Formula & Space group & Functional & ΔHf [eV atom⁻¹] \\
\hline
Nb2TiSiC4 & P3m1 & HSE06 & -0.06 \\
Y6CAs2S3 & C2/m & PBEsol & -1.70 \\
Hg3Zn3SeTe5 & P3m1 & LDA & -0.15 \\
Mn5Cu & Cmmm & MACE-MPA-0 (machine-learned potential) & 0.09 \\